crystal  case  method  remark  mean Z*<sub>aa</sub>(Ca) [e]  mean Ca BEC along b [e]  ⟨Z*<sub>cc</sub>⟩ of Ca [e]  mean Z*<sub>aa</sub>(Mg) [e]  mean Mg BEC along b [e]  ⟨Z*<sub>cc</sub>⟩ of Mg [e]
Mg-alloyed rock-salt CaO containing 1 Mg in place of Ca per 16 formula units  stress-free, space group Im-3m, pseudocubic axes a ≤ b ≤ c  PBEsol on r2SCAN+rVV10 geometries  not checked against measurements  2.36  2.36  2.36  2.13  2.13  2.13